crystal & symmetry & functional & result \\
\hline
In$_{2}$CaTe$_{4}$ & R$\bar{3}$m & r²SCAN+rVV10, averaged at 300 K & avg. m$_{h}$* 1.07 m_e \\
InY$_{3}$Sb$_{4}$O$_{16}$ & P2 & a calculation of effective masses (r²SCAN on HSE06's structure, without spin-orbit coupling) & avg. m$_{h}$* 2.87 m_e; conduction-band density of states effective mass 0.39 m_e; lightest principal electron mass 0.34 m_e; electron effective mass in the heaviest direction 0.44 m_e; energy of the next band above the CBM at the same k-point, relative to the CBM 2.14 eV; density of states effective mass of holes m$_{dh}$ 3.90 m_e \\
Lu$_{2}$CaTe$_{2}$Br$_{4}$ & C2/m & r²SCAN+rVV10, averaged at 300 K & avg. m$_{h}$* 0.64 m_e \\
α-TeO$_{2}$ & - & r²SCAN, averaged at 300 K & avg. m$_{h}$* 2.39 m_e \\
InCuSi$_{2}$As$_{4}$ & I$\bar{4}$ & r²SCAN+rVV10, averaged at 300 K & avg. m$_{h}$* 0.41 m_e \\
SrCaGe & Pnma & r²SCAN+rVV10, averaged at 300 K & avg. m$_{h}$* 0.70 m_e \\
LiPH$_{2}$Se$_{2}$ & C2/m & r²SCAN+D4, averaged at 300 K & avg. m$_{h}$* 1.05 m_e \\
Lu$_{2}$CaPo$_{4}$ & P2/m & r²SCAN+rVV10, averaged at 300 K & avg. m$_{h}$* 0.35 m_e \\